Calculated properties

compound & space group & case & method & remark & result \\
\hline
F-terminated wurtzite ZnO(10$\bar{1}$0) with 11.9 F/nm² & - & reaction Zn* + F* + Sn(acac)2(g) → Zn(acac)* + SnF(acac)(g) at a top Zn atom (originally bonded to 4 F and 1 O), surface area of 1.34 nm² per cell & ωB97M-V//r2SCAN+rVV10 & not checked against measurements; the surface is metastable, as it has a lower form & ΔE of ligand uptake -1.00 eV \\
InGaZnO$_4$ (IGZO) & No. 10 & Sn–vacancy complex (Sn$_\text{Ga}$–Vac$_\text{Zn}$), Ga and Zn ordered in rows, charge -1, atom: O with 2 Ga at 1.83 to 1.84 Å and 1 Zn at 2.12 Å, 2.1 Å from the defect & r²SCAN & - & ground-state Bader charge of O -1.27 e; change in O Bader charge relative to the perfect crystal 0.03 e \\
adlayer of atomic Al on Al-terminated γ-TiAl(110) & - & in-plane cell area 1.37 nm² & RPBE//rev-vdW-DF2 & not checked against measurements & ΔE$_f$ per adsorbate at 0.7 nm^-2 vs. Al(s), mean 0.30 eV; ΔE$_f$ per adsorbate at 8.8 nm^-2 vs. Al(s), mean -0.11 eV; ΔE$_f$ per adsorbate at 11.0 nm^-2 vs. Al(s), mean -0.10 eV; ΔE$_f$ per adsorbate at 17.5 nm^-2 vs. Al(s), mean -0.10 eV \\
vacancy-compensated Gd-doped ZrO$_2$ (monoclinic, P21/c) with 6.25% Gd on cation sites and 1.56% vacancies on O sites & - & ε$_{xx}$ = ε$_{yy}$ = -2% referred to the polar phase's (001) plane, this phase's own lowest-energy orientation, one SQS realization, Zr$_{30}$Gd$_2$O$_{63}$ & r²SCAN & not checked against measurements & minimum pseudocubic lattice parameter 4.997 angstrom; intermediate axis length of the pseudocubic unit cell 5.186 angstrom; length of the longest pseudocubic cell edge 5.448 angstrom \\
TiO$_2$ in the rutile structure with Y on 2 of the Ti sites and 1 O site left vacant in 8 formula units & - & lowest arrangement found, (110) film clamped to the lattice of SnO2, space group Imm2, the ideal rutile cell's axes a ≤ b, single domain at 0 K and fixed strain & LDA & the same calculation in r2SCAN+rVV10 missed its lab check; for one orientation of the dopants; undoped rutile TiO2 comes out much too soft & smallest eigenvalue of the static dielectric tensor 14.4; middle eigenvalue of the static dielectric tensor 62.2; static relative permittivity ε$_r$ (maximum principal value) 62.4 \\
hydroxylated α-Al$_2$O$_3$(0001) with a bridging OH density of 15.3 nm⁻² & - & gain peak (mostly the umbrella of CH3 bonded to Si; the higher in wavenumber of 2 such) in the infrared difference spectrum (after less before, reacting groups only, field normal to the surface, 20 cm-1 line width) of the step O-H* + SiMe3Cl → O-SiMe3* + HCl, in-plane cell area of 1.4 nm² & r2SCAN+rVV10 & such values missed their lab check in r2SCAN+rVV10; the product may have lower forms & harmonic vibrational frequency 1259 1/cm \\
CuAu-ordered GaAlAs2 & P-4m2 & Gd on Ga's site, an ordered alloy, in the growth that favours it most, with chemical potentials relative to the elements of -3.61 eV for Gd and -0.9 eV for Ga & r2SCAN with HSE06 band edges & the defect may not keep this charge in a larger cell; the guest's 4f shell is frozen; not checked against measurements & formation energy in the -1 charge state with the Fermi level at the valence band maximum 4.65 eV \\
the gas-phase ion-pair formation e⁻ + CuCp(OH2) → Cu(OH2)⁺ + Cp⁻ + e⁻ & - & - & ωB97M-V//ωB97X-D3(BJ) & not checked against measurements & 0 K thermochemical threshold energy 7.37 eV \\